1. fluorinated rutile GeO2(110), with 5.6 terminal F and 5.6 bridging F per nm², recoil ejection of GeF from the surface, GeF with its bridging ligands kicked collectively along the outward normal, 4 Ge–O + 1 Ge–F + 1 F–Ge bonds to the surface, Ge depth 1.96 Å below the top atom, cell area 1.07 nm², 0 K: r²SCAN molecular dynamics (remark: not checked against measurements) estimated kinetic energy of outward center-of-mass motion of escaped GeF2 for a recoil of 18 eV 2.16 eV, estimated kinetic energy of outward center-of-mass motion of escaped GeF2 for a recoil of 18.85 eV 4.21 eV